DFT results

compound & symmetry & case & method & result \\
\hline
CrVO$_{2}$(OH)$_{2}$ & #14 & - & r²SCAN+rVV10 & bulk modulus K 195 GPa \\
La3AlO6 & Cmc21 & - & r²SCAN & ΔH$_{f}$ -3.6 eV per atom \\
Sc3Ti4N7 & R3 & - & r²SCAN & crystallographic density D$_{x}$ 4.94 g/cc; energy above the convex hull of competing phases 13 meV/atom; atomization energy per atom 6.63 eV per atom; total DOS at the Fermi energy 0.34 per eV per atom \\
Ga$_{2}$TaNb$_{3}$O$_{12}$ & #65 & - & r²SCAN & elastic shear modulus 113 GPa; E-modulus 293 GPa \\
Rb$_{2}$CuNbTe$_{4}$ & #29 & temperature: 300 & Boltzmann equation in r²SCAN & average phonon broadening relative to mode frequency at 300 K from the BTE with the r2SCAN functional 9.43 % \\
Ca2MgHgS4 & P-3m1 & - & r²SCAN & crystallographic density D$_{x}$ 3.76 g/cc; energy above the convex hull of competing phases 90 meV/atom; atomization energy per atom 3.88 eV per atom \\
Ho$_{6}$ReO$_{12}$ & #14 & - & r²SCAN & V/N 13 Å^3/atom \\
HfW$_{2}$N$_{4}$ & #60 & - & r²SCAN & V/N 11 Å^3/atom \\